DFT results

RPA@r²SCAN run on AsF2O2Sb (#1) (remark: doubtful: it includes the strain energy of another functional's geometry) finished: energy relative to the composition-weighted average of AsOF and SbOF in their P21 forms = -3.249 meV per atom
HSE06+D3(BJ) run on As3F4O4Sb (#1) (remark: doubtful: it includes the strain energy of another functional's geometry) finished: energy relative to the composition-weighted average of AsOF and SbOF in their P21 forms = -0.375 meV per atom